Simulation summary

Task: estimate the HSE06 result for rhombohedral BeCd3S2Se2 [R3m].
Answer: computed minimum direct energy gap 1.877 eV